DFT results

| formula | space group | case | theory | remark | result |
|---|---|---|---|---|---|
| Ru | No. 194 | substitutional osmium (Os_Ru) | PBEsol on r2SCAN geometries | not checked against measurements | heat of solution of Os from bulk osmium -0.03 eV |
| Si(100)-(2×1), with one H on each dimer atom, then modified (H replaced by I: 0.8 per nm²) | - | recoil ejection of SiI from the surface, kick along the outward normal to the group SiI as a whole, which has 3 Si-Si bonds to the surface and whose Si lies 2.29 Å below the highest atom, 1.18 nm² cell at 0 K | r2SCAN molecular dynamics | this method missed its lab check on differences between elements' cohesive energies; a weaker kick already tears the group apart; the threshold for a recoil of one of its atoms alone could be quite different | recoil energy at the ejection threshold 32.1 eV; minimum recoil energy for ejection over the removal energy at frozen geometry 5.00 |
| aminated monoclinic HfO2(001), with 3.8 bridging NH2 and 3.8 bridging OH per nm² | - | surface N atom (bonded to 2 H and 2 Hf, and to Hf of the adsorbate; donating an H bond to Cl; 0.1 Å above the adsorbate-free surface's top heavy atom) beside intact adsorbed HfCl4, coverage 0.95 per nm² | HSE06 ΔSCF on r2SCAN+rVV10 geometries | its lab check passed, but had no case like this; the surface is metastable, as it has a lower form | BE(N 1s) relative to E_vac of the surface prior to adsorption (single-line experimental calibration) 402.40 eV |
| gallium zinc oxide (amorphous, 2 Ga per 1 Zn) | - | O atom (of a hydroxyl; neighbours Ga at 1.85 Å (which has 4 O), Ga at 1.90 Å (4 O); H at 0.996 Å; 1.0 Å from the defect) at interstitial H (charge -1; as a hydroxyl; nearest metals Ga at 2.4 Å, Ga at 2.4 Å, Ga at 2.6 Å, Ga at 2.9 Å and Ga at 3.0 Å) | r2SCAN ΔSCF | a learned potential made the glass; metals trap two of the electrons; includes a lasting rearrangement of the glass; without the cell's charged background, about 0.2 eV higher per unit of positive charge | O 1s binding energy relative to the average for oxygen in the defect-free film 1.61 eV |
| amorphous SiO2 with 4.1 OH per nm² | - | band of the Si-C stretch of CH2 bonded to C and Si (mixed with the skeletal bend at Si bonded to C, two Cl and O; one mode per cell) at the reacting site before the step O-H* + O-Si(nPr)Cl2* → (O)2Si(nPr)Cl* + HCl (earlier: Si(nPr)Cl3 binds at O-H and loses Cl as HCl), 1.5 nm² cell | GGA-PBEsol | one small patch, and a learned potential made the glass | average bond length for the stretching mode 1.844 angstrom |
| Be-doped m-HfO₂ (P21/c), 3.12 cat% Be, with 1.56% compensating O vacancies | - | in-plane lattice fixed to the polar phase's (111) plane at -2% biaxial strain, most stable orientation of this phase, one Hf₃₁BeO₆₃ special quasirandom structure | GGA-PBEsol | not checked against measurements; the monoclinic phase is strongly distorted | minimum pseudocubic lattice parameter 5.044 angstrom; intermediate pseudocubic lattice parameter 5.122 angstrom; longest pseudocubic lattice constant 5.302 angstrom |
| reaction [Ru(C₂HO₄)(H₂O)₅]⁺ ⇌ [Ru(C₂O₄)(H₂O)₄] + H₂O + H⁺ in aqueous solution | - | ligand, in any protonation state: oxalate | LC-ωPBE-D3(BJ)/SMD//B3LYP-D4 with no outer waters and a literature proton hydration energy | the same calculation in ωB97M-V/SMD missed its lab check; the method's mean absolute error on like measurements is 4.1 log units | dissociation constant (pKa, 25 °C) -0.8 |
| wurtzite GaN | - | manganese–vacancy defect pair (Mn_Ga–Va_Ga), charge -3, spin 2, about Cs symmetry, nucleus: Mn with 4 N at 1.83 to 2.07 Å, part of the defect and with the most spin | DD-PBE0 on HSE06 geometries | transition-metal guests' couplings missed their lab check; may be spin-contaminated; the orbital term is left out, and may be large | isotropic hyperfine constant a of ⁵⁵Mn -99.3 MHz; axial hyperfine constant b(⁵⁵Mn) (A∥ = A_iso + 2b) -20.1 MHz |
| adsorbate-free β-Ga₂O₃(010) surface | - | band of the Ga-O stretch of O bonded to Ga and Mo (one mode per cell) at the reacting site after the step MoO2Cl2 → MoO2Cl* + Cl*, lateral cell size 1.4 nm² | r2SCAN+rVV10 | not checked against measurements; other bonds also changed, which the equation doesn't show; the product may have lower forms | IR intensity per cell with the field normal to the surface 5.8 km/mol |
| the gas-phase dissociative electron attachment e⁻ + Fe(C2Me2)(CO)4 → Fe(CO)4⁻ + MeC≡CMe | - | C2Me2: 2-butyne | r2SCAN-D4//ωB97X-D3(BJ) | not checked against measurements; the double hybrid and the other functionals disagree | thermodynamic threshold (T = 0 K) -1.31 eV |
| Ca-doped InSb (F-43m, 4.5×10²⁰ cm⁻³, 3.12% of In sites substituted) | - | non-SOC calculation, ordered array of charge-neutral dopants, undoped r2SCAN+rVV10 cell parameters | LAK on r2SCAN geometries | not checked against measurements | εv − εF 0.172 eV; height of the conduction-band minimum (CBM) above the Fermi energy 0.588 eV |
| cubic BAs | F-43m | Gd on B's site | r²SCAN | this charge state isn't settled | shortest Gd–As bond length, q = +2 2.49 angstrom; off-center distance of the Gd dopant, charge state +2 0.91 angstrom; shortest Gd–As bond length, q = +1 2.52 angstrom; off-center distance of the Gd dopant, charge state +1 0.89 angstrom; shortest Gd–As bond length, q = 0 2.46 angstrom; off-center distance of the Gd dopant, charge state 0 1.02 angstrom |
| 4H-SiC | - | molybdenum incorporated on the silicon sublattice (Mo_Si), 4H polytype, charge 0, spin 1, on the quasi-cubic site of Si, about C3v symmetry, nucleus: C with 4 Si at 1.88 to 1.89 Å, 4.35 Å from the atom with the most spin, mean of 6 alike | HSE | - | ¹³C hyperfine tensor eigenvalue with the smallest absolute value 1.07 MHz; ¹³C hyperfine principal value A2 (intermediate in magnitude) 1.16 MHz; largest-magnitude principal value of the ¹³C hyperfine tensor 2.05 MHz; core contribution to A_iso(¹³C) -0.10 MHz |
| monoclinic ZrO₂ | No. 14 | fluorine–titanium defect pair (F_O–Ti_Zr), charge 0, spin 1/2, on the O site with 3 Zr at a mean 2.09 Å, about C1 symmetry, nucleus: O with 2 Zr at 2.05 to 2.06 Å and 1 Ti at 2.08 Å, 2.08 Å from the atom with the most spin | HSE | - | a_iso(¹⁷O) 2.23 MHz; ¹⁷O anisotropic HFCC A_aniso (A∥ = A_iso + 2A_aniso) -0.81 MHz; ¹⁷O quadrupole coupling constant 0.90 MHz; η 0.15; Voronoi spin population of the atom -0.001 electrons; p-projected spin magnetization within the atom's PAW sphere -0.007 electrons |
| near-interface O vacancy with added NH, for a-SiO₂ on a-InGaZnO₄ | - | d_int = 1.3 Å (in a-InGaZnO₄, from interface #1) | TASK | one site in one model; a metastable level in HSE06; the glass itself may hold the carrier; the passivant doesn't stay bonded at the defect; the defect moves or rebonds away from this site; includes a wider rearrangement of the stack; an unsure charge correction; the same calculation in HSE06 missed its lab check | E(+5/+4) − EV, with EV of amorphous InGaZnO₄ 1.87 eV |
| Ni(111) (clean surface) | - | surface Ni atom (bonded to H and 9 Ni, and to S of the adsorbate; 0.1 Å above the adsorbate-free surface's top heavy atom) beside reacted EtSH (split into C2H5S (on Ni) and H (on Ni)), surface coverage 1.20 nm⁻² | PBEsol ΔSCF on r2SCAN+rVV10 geometries | its lab check passed, but had no case like this; other products may be lower; about the mean of a spin-split line | ΔBE(Ni 2p3/2) vs. the substrate peak 0.25 eV |